Pb3ZnSTeSe2 [Amm2] by MS1 => mean electron mass 0.31 electron masses